DFT results

Task: estimate the r2SCAN result for an O atom (neighbours Ga at 1.90 Å (which has 4 O), In at 2.13 Å (5 O), In at 2.14 Å (5 O); 2.67 Å from the defect) at an O vacancy (charge 0; the missing O was bonded to 1 In, 1 Ga and 1 Zn; nearest metals In at 1.8 Å, Zn at 1.9 Å, Ga at 2.3 Å, In at 2.9 Å and In at 3.5 Å) in InGaZnO4 in the amorphous phase (remark: such values missed their lab check; a learned potential made the glass).
Answer: quadrupole coupling C_Q of ¹⁷O 3.44 MHz and field-gradient asymmetry η 0.66